3C-SiC, Na_Si, charge state 0, 3 unpaired spins; HSE06 (partly with r²SCAN force constants) + T-matrix (remark: not checked against measurements; leaves out scattering by the defect's spin or reorientation; the change in the bonds probably reaches beyond the atoms calculated; from a small supercell, whose images affect the defect strongly); lowest resonance frequency in phonon scattering from the phase shifts, including broad resonances 5.2 THz